Calculated properties

r2SCAN+rVV10 predicts that the (11-1) facet of C8H10BaN2O7 (space group No. 15) (terminated by H2O (out of CH4O2N), with CH, C (out of CO), O (out of CO), H, BaCO, CH2ON (out of CH4O2N) and CON beneath, from the bulk band edges) has an electron affinity (EA) of 1.9 eV. r²SCAN gives the (10-10) facet of SrSbAsO6 (space group No. 149) (terminated by 2 O, with As beneath, from the bulk band edges) an electron affinity (EA) of 5.0 eV. HSE06 predicts that the (001) facet of CsLa2CuSe4 (space group No. 63) (Se-terminated, with La beneath, from the bulk band edges) has an electron affinity (EA) of 3.7 eV. HSE06 gives the (001) facet of calcium pyrovanadate (space group No. 12) (terminated by a half-occupied layer of Ca, with 2 O beneath, from the bulk band edges) an electron affinity (EA) of 3.9 eV. r2SCAN+rVV10 predicts that the (110) facet of Ga2SnTe (space group No. 122) (Ga2SnTe-terminated, with Ga2SnTe beneath, from the bulk band edges) has an electron affinity (EA) of 4.2 eV. r²SCAN predicts that the (010) facet of Ba(PF6)F (space group No. 2) (F-terminated, with F and Ba beneath, from the bulk band edges) has an electron affinity (EA) of 0.8 eV. HSE06 predicts that the (0001) facet of GaMoF6 (space group No. 148) (terminated by a half-occupied layer of Ga, with 3 F beneath, from the bulk band edges) has an electron affinity (EA) of 2.9 eV. HSE06 predicts that the (010) facet of CoFeO(PO4) (space group No. 62) (terminated by a half-occupied layer of Co, with O beneath, from the bulk band edges) has an electron affinity (EA) of 4.2 eV. HSE06 predicts that the (110) facet of Sr2Ca2As2O (space group No. 139) (terminated by a half-occupied layer of Ca, with Sr2As2O beneath, from the bulk band edges) has an electron affinity (EA) of 0.9 eV. r²SCAN gives the (11-20) facet of K6MgO4 (space group No. 186) (K-terminated, with KO beneath, from the bulk band edges) (remark: The ionisation energy lies outside the usual range, so it may be wrong) an electron affinity (EA) of -0.6 eV. r2SCAN+rVV10 gives the (211) facet of germanium difluoride (space group No. 62) (terminated by a half-occupied layer of F, with F beneath, from the bulk band edges) an electron affinity (EA) of 2.7 eV. r²SCAN gives the (101) facet of yttrium oxyfluoride (space group No. 62) (terminated by F (out of YF), with Y (out of YF) and O beneath, from the bulk band edges) an electron affinity (EA) of 0.4 eV.